Compound  Symmetry  expt.  Theory  Enthalpy of formation [eV/atom]
IrAsP  P21/c, no. 14  -  DFT-r2SCAN  -0.72
Ruddlesden-Popper SrLa2Al2O7  -  -  DFT-r2SCAN  -3.51
La4NiO8  Cmmm, no. 65  -  r2SCAN+U  -3.07
lead dioxide  Pnma, no. 62  PbO2 (rutile, P42/mnm): formation enthalpy = -277 kJ/mol (298 K)  DFT-r2SCAN  -0.90